{"compound": "AlCl adsorbed on Al/Cu-terminated η2-CuAl(001) (axes b < c < a)", "method": "detailed balance with unit sticking on optB88-vdW//rev-vdW-DF2", "remark": "the same calculation in rev-vdW-DF2 missed its lab check on binding energies", "log10 of the desorption rate constant in s⁻¹ (200 °C)": -3.5, "log10 of the desorption rate constant in s⁻¹ (300 °C)": -0.1, "log10 of the desorption rate constant in s⁻¹ (400 °C)": 2.2}
{"compound": "CH₃N(CH₃)CHCH₂(ads) on Ni₂Al₃(101̄1) with Al termination", "method": "detailed balance with unit sticking on rev-vdW-DF2", "remark": "this method missed its lab check on binding energies", "log10 of the desorption rate constant in s⁻¹ (200 °C)": -3.9, "log10 of the desorption rate constant in s⁻¹ (300 °C)": 0.1, "log10 of the desorption rate constant in s⁻¹ (400 °C)": 2.9}
{"compound": "Al(dmap)(CH3)2 adsorbed on Al/Cu-terminated θ-CuAl2(101)", "system": "dmap: 1-dimethylamino-2-propoxide", "method": "detailed balance with unit sticking on r2SCAN+rVV10//rev-vdW-DF2", "remark": "the same calculation in rev-vdW-DF2 missed its lab check on binding energies", "log10 of the desorption rate constant in s⁻¹ (200 °C)": 1.0, "log10 of the desorption rate constant in s⁻¹ (300 °C)": 3.9, "log10 of the desorption rate constant in s⁻¹ (400 °C)": 5.9}